Simulation summary

* a-InGaZnO (In:Ga:Zn = 4:2:3), O atom (bonded to 1 In, 1 Ga and 1 Zn; 2.92 Å from the defect) at interstitial H (charge +1; as a hydroxyl; nearest metals Zn at 2.3 Å, Zn at 2.4 Å, In at 2.7 Å, In at 2.8 Å and Ga at 2.9 Å): DFT-r2SCAN (remark: not checked against measurements; a learned potential made the glass; the structure isn't a minimum in HSE06; includes a lasting rearrangement of the glass; without the cell's charged background, about 0.2 eV higher per unit of positive charge; with the core hole its sign may differ) O 1s binding energy shift in the initial-state approximation, relative to the O mean in the pristine film -0.12 eV, O 1s binding energy shift in the initial-state approximation, relative to the same atom without the defect 0.01 eV
* amorphous Ga-Zn oxide (Ga:Zn = 1:2), O atom (neighbours Zn at 1.90 Å (which has 4 O), Ga at 1.97 Å (5 O), Zn at 2.02 Å (4 O), Zn at 2.24 Å (4 O)), defect-free, quenched sample 2: DFT-r2SCAN (remark: not checked against measurements; a learned potential made the glass) O 1s binding energy shift in the initial-state approximation, relative to the O mean in the pristine film 0.38 eV
* underdense amorphous InGaZnO4 of density 4.75 g/cm³, O atom (bonded to 2 In and 1 Zn; 1.80 Å from the defect) at interstitial H (charge -1; as a hydroxyl; nearest metals Ga at 2.5 Å, Zn at 2.7 Å, In at 2.8 Å, In at 3.1 Å and In at 3.1 Å): DFT-r2SCAN (remark: not checked against measurements; a learned potential made the glass; metals trap two of the electrons, and in HSE06 such forms are almost never as stable as charge +1; includes a lasting rearrangement of the glass; without the cell's charged background, about 0.2 eV higher per unit of positive charge; with the core hole its sign may differ) O 1s binding energy shift in the initial-state approximation, relative to the O mean in the pristine film 0.08 eV, O 1s binding energy shift in the initial-state approximation, relative to the same atom without the defect 0.59 eV
* a-InGaZnO (In:Ga:Zn = 4:1:1), O atom (bonded to 2 In and 1 Zn; 3.17 Å from the defect) at interstitial H (charge -1; as H on metal; nearest metals In at 1.8 Å, In at 2.1 Å, Zn at 2.2 Å, Zn at 2.8 Å and Ga at 3.0 Å): DFT-r2SCAN (remark: not checked against measurements; a learned potential made the glass; the structure isn't a minimum in HSE06; usually not the lowest form at this charge; without the cell's charged background, about 0.2 eV higher per unit of positive charge; with the core hole its sign may differ) O 1s binding energy shift in the initial-state approximation, relative to the O mean in the pristine film -0.93 eV, O 1s binding energy shift in the initial-state approximation, relative to the same atom without the defect 0.04 eV
* a-InGaZnO (In:Ga:Zn = 1:2:1), O atom (bonded to 2 In, 1 Ga and 1 Zn; 3.75 Å from the defect) at interstitial H (charge -1; as a hydroxyl; nearest metals Zn at 2.5 Å, Zn at 2.5 Å, Zn at 2.5 Å, Ga at 3.2 Å and Ga at 3.2 Å): DFT-r2SCAN (remark: not checked against measurements; a learned potential made the glass; metals trap two of the electrons, and in HSE06 such forms are almost never as stable as charge +1; includes a lasting rearrangement of the glass; without the cell's charged background, about 0.2 eV higher per unit of positive charge; with the core hole its sign may differ) O 1s binding energy shift in the initial-state approximation, relative to the O mean in the pristine film -0.21 eV, O 1s binding energy shift in the initial-state approximation, relative to the same atom without the defect 0.06 eV
* a-InGaZnO (In:Ga:Zn = 2:2:1), O atom (neighbours Ga at 1.84 Å (which has 4 O), Ga at 1.86 Å (4 O), In at 2.27 Å (5 O)), pristine, quenched model 6: DFT-r2SCAN (remark: not checked against measurements; a learned potential made the glass) O 1s binding energy shift in the initial-state approximation, relative to the O mean in the pristine film 0.08 eV
* a-InGaZnO (In:Ga:Zn = 3:1:1), O atom (bonded to 1 In and 2 Ga; 3.60 Å from the defect) at interstitial H (charge +1; as a hydroxyl; nearest metals Ga at 2.4 Å, Zn at 2.7 Å, Zn at 2.8 Å, Zn at 2.9 Å and Ga at 3.0 Å): DFT-r2SCAN (remark: not checked against measurements; a learned potential made the glass; without the cell's charged background, about 0.2 eV higher per unit of positive charge; with the core hole its sign may differ) O 1s binding energy shift in the initial-state approximation, relative to the O mean in the pristine film -0.25 eV, O 1s binding energy shift in the initial-state approximation, relative to the same atom without the defect 0.20 eV
* a-InGaZnO (In:Ga:Zn = 2:3:1), O atom (bonded to 2 In and 1 Ga; 3.86 Å from the defect) at an O vacancy (charge 0; the missing O was bonded to 2 In, 1 Ga and 1 Zn; nearest metals Ga at 1.6 Å, In at 1.7 Å, Zn at 2.1 Å, In at 2.5 Å and In at 3.5 Å): DFT-r2SCAN (remark: not checked against measurements; a learned potential made the glass; with the core hole its sign may differ) O 1s binding energy shift in the initial-state approximation, relative to the O mean in the pristine film -0.10 eV, O 1s binding energy shift in the initial-state approximation, relative to the same atom without the defect -0.13 eV
* amorphous In-Ga-O with In:Ga = 2:1, O atom (neighbours Ga at 1.89 Å (which has 4 O), Ga at 2.02 Å (5 O), In at 2.19 Å (7 O), In at 2.23 Å (6 O)), pristine, quenched model 2: DFT-r2SCAN (remark: not checked against measurements; a learned potential made the glass) O 1s binding energy shift in the initial-state approximation, relative to the O mean in the pristine film 0.67 eV
* a-InGaZnO (In:Ga:Zn = 3:2:1), O atom (bonded to 2 In, 1 Ga and 1 Zn; 3.74 Å from the defect) at interstitial H (charge -1; as a hydroxyl; nearest metals Zn at 2.3 Å, In at 2.5 Å, Ga at 2.6 Å, In at 2.8 Å and In at 3.4 Å): DFT-r2SCAN (remark: not checked against measurements; a learned potential made the glass; it may ionize in a larger cell; metals trap two of the electrons, and in HSE06 such forms are almost never as stable as charge +1; without the cell's charged background, about 0.2 eV higher per unit of positive charge; with the core hole its sign may differ) O 1s binding energy shift in the initial-state approximation, relative to the O mean in the pristine film -0.04 eV, O 1s binding energy shift in the initial-state approximation, relative to the same atom without the defect 0.34 eV
* a-InGaZnO (In:Ga:Zn = 1:3:2), O atom (bonded to 1 In and 3 Zn; 3.32 Å from the defect) at an O vacancy holding one H (charge +1; as H on metal; the missing O was bonded to 2 In, 1 Ga and 1 Zn; nearest metals Ga at 1.7 Å, In at 2.1 Å, In at 2.6 Å, Zn at 2.6 Å and Ga at 3.7 Å): DFT-r2SCAN (remark: not checked against measurements; a learned potential made the glass; without the cell's charged background, about 0.2 eV higher per unit of positive charge; with the core hole its sign may differ) O 1s binding energy shift in the initial-state approximation, relative to the O mean in the pristine film -0.40 eV, O 1s binding energy shift in the initial-state approximation, relative to the same atom without the defect 0.10 eV
* a-InGaZnO (In:Ga:Zn = 1:1:4), O atom (bonded to 1 In, 1 Ga and 1 Zn; 3.32 Å from the defect) at interstitial H (charge -1; as H on metal; nearest metals Ga at 1.6 Å, Zn at 2.6 Å, Zn at 2.9 Å, Zn at 3.0 Å and Zn at 3.0 Å): DFT-r2SCAN (remark: not checked against measurements; a learned potential made the glass; usually not the lowest form at this charge; without the cell's charged background, about 0.2 eV higher per unit of positive charge; with the core hole its sign may differ) O 1s binding energy shift in the initial-state approximation, relative to the O mean in the pristine film -0.16 eV, O 1s binding energy shift in the initial-state approximation, relative to the same atom without the defect 0.05 eV